formula	symmetry	system	theory	remark	result
orthorhombic HfWZr2C4	Pmmm, #47	-	r²SCAN	-	formation energy per atom -0.78 eV/atom
BiNbO4	I41/a	-	r2SCAN+rVV10	-	formation energy per atom -2.34 eV/atom
NiB	Pnma	-	PET-OMAD-S (machine-learned potential)	without LO-TO splitting	ω_max(Γ) 782 1/cm
orthorhombic ScCoIr2B2	Cccm, #66	-	PET-OMat-S (machine-learned potential)	-	elastic-constant Debye temperature TD 445.3 K
monoclinic GaB3PAs3	Cm, #8	-	PET-OMat-S (machine-learned potential)	-	formation energy per atom -0.02 eV/atom
CaY2Ru	P4/mmm	-	r²SCAN	-	e-ph resistivity at 300 K (I ∥ ab) 14.63 μΩ-cm; 300 K lattice-scattering resistivity along c 9.944 μΩ-cm; electron-phonon coupling constant λ 0.120; 300 K electron mean free path 18.05 nm
monoclinic Al2Ga3Sb2As3	Cm, #8	-	PET-OMAD-S (machine-learned potential)	-	average volume per atom 25.0 Å3/atom
Cu3Au-type TaIr3	-	at 6 GPa	rMS-RPBEl	-	electronic density of states near the Fermi level (within about 0.2 eV) 0.332 states/eV per atom; mean Fermi speed 6.459 10⁵ m/s
orthorhombic CaAuAgSiGe	C2221, #20	-	LDA	-	electronic density of states near the Fermi level (within about 0.4 eV) 0.294 states/eV per atom
tetragonal Pt4NbV3	I4/mmm, #139	-	HSE06	-	electronic density of states near the Fermi level (within about 0.2 eV) 0.489 states/eV per atom
Nb5Co	P2/m	-	vdW-DF3-opt2	-	electronic density of states near the Fermi level (within about 0.4 eV) 1.026 states/eV per atom
monoclinic SnTaNbO6	Cm, #8	-	HSE06	-	minimum distance from Sn to its nearest neighbors 2.163 Å